DFT results

Formula  Symmetry  Case  Method  Remark  Formation energy of a pair of neighbouring anti-site defects [eV]
Ti5Te4  #87  Te–Ti exchange defect, charge: 0  r²SCAN  -  4.30
Al2Te5  #12  Al–Te exchange defect, charge: 0  r²SCAN+rVV10  -  2.11
SrBiS2F  P4/nmm  Bi and Sr on each other's sites, charge: 0  r²SCAN+rVV10  -  1.09
Ag2SnTeS2  #44  Ag–Sn exchange defect, charge: 0  r²SCAN+rVV10  ends as another defect, in which an exchanged atom lies far from the site that it was given  1.68
monoclinic hafnium molybdate  #15  Hf–Mo exchange defect, charge: 0  r²SCAN  -  3.09
cubic zirconium pyrovanadate  #205  V–Zr exchange defect, charge: 0  r²SCAN  -  2.63
zinc-blende InSb  F-43m  In and Sb on each other's sites, charge: 0  r²SCAN+rVV10  -  1.78
TbRhSn  #189  Rh–Sn exchange defect, charge: 0  r²SCAN  -  1.84